Simulation summary

Calculations on AlGa2B2N5 (Imm2) with r²SCAN+rVV10 yield a lattice parameter along the a axis of 2.888 Å, a lattice parameter b of 14.43 Å, a cell parameter along the c axis of 4.201 Å, a crystallographic density D_x of 4.894 g cm⁻³, an average nearest-neighbor distance of 1.689 Å and a min. Al–1NN distance of 1.869 Å.
With r²SCAN, we obtain for CuSiAsS (R3m) a lattice parameter along the a axis of 3.774 Å, a cell parameter along the c axis of 18.50 Å, a crystallographic density D_x of 4.335 g cm⁻³ and an average nearest-neighbor distance of 2.219 Å.
Calculations on GaAl2P3 (P3m1) (at 1.5 GPa) with r²SCAN yield a lattice parameter along the a axis of 3.844 Å, a cell parameter along the c axis of 9.412 Å, a crystallographic density D_x of 2.986 g cm⁻³, an average nearest-neighbor distance of 2.353 Å, a min. Al–1NN distance of 2.352 Å and a longest Al–neighbour distance in the first coordination sphere of 2.358 Å.
Calculations on wolframite-type scandium orthotantalate (+0.75% (010) biaxial strain) with HSE06 yield a lattice parameter along the a axis of 4.837 Å, a lattice parameter b of 5.645 Å, a cell parameter along the c axis of 5.147 Å, a crystallographic density D_x of 6.853 g cm⁻³, an average nearest-neighbor distance of 1.956 Å and a min. Sc–1NN distance of 2.090 Å.
Calculations on ZnCd2MgSe4 (R3m) with r²SCAN yield a lattice parameter along the a axis of 4.217 Å, a cell parameter along the c axis of 41.51 Å, a crystallographic density D_x of 4.912 g cm⁻³ and an average nearest-neighbor distance of 2.557 Å.
With r²SCAN, we obtain for Pt2ScLaMg (F222) a lattice parameter along the a axis of 5.968 Å, a lattice parameter b of 5.974 Å, a cell parameter along the c axis of 12.30 Å, a crystallographic density D_x of 9.059 g cm⁻³, an average nearest-neighbor distance of 2.827 Å and a mean bond length at the La site for 8-fold coordination of 3.287 Å.
Calculations on CuFrO2 (Cmcm) with r²SCAN yield a lattice parameter along the a axis of 5.562 Å, a lattice parameter b of 12.18 Å, a cell parameter along the c axis of 5.422 Å, a crystallographic density D_x of 5.759 g cm⁻³, an average nearest-neighbor distance of 2.116 Å and a mean bond length at the Cu site for 4-fold coordination of 1.820 Å.
With r²SCAN, we obtain for CaCoRuGe2 (I-4m2) a lattice parameter along the a axis of 4.091 Å, a cell parameter along the c axis of 10.21 Å, a crystallographic density D_x of 6.716 g cm⁻³ and an average nearest-neighbor distance of 2.538 Å.